Simulation summary

Calculations on ZnPdCuSn (space group I-4m2) with r2SCAN yield an average volume per atom of 15.4 Å³ per atom.